compound & symmetry & system & functional & remark & result \\
\hline
ordered SnS$_{1.25}$Se$_{0.75}$ & Cm & - & SCAN & doubtful: it includes the strain energy of another functional's geometry & formation enthalpy -0.4 eV per atom \\
fcc silver & - & - & GGA-PBEsol & - & electronic density of states near the Fermi level (within about 0.2 eV) 0.263 states/eV per atom; average electron speed at the Fermi level 14.21 10⁵ m/s \\
CaCo$_2$As$_2$ (101) & I4/mmm & 3.7 Å thick film & GGA-PBEsol & - & electronic density of states near the Fermi level (within about 0.2 eV) 0.741 states/eV per atom; maximum spin magnetic moment on a single atom 0.000 μB \\
MgAl2 & I41/amd & under +1.5% of biaxial strain in the (001) plane & GGA-PBE & - & electronic density of states near the Fermi level (within about 0.4 eV) 0.392 states/eV per atom \\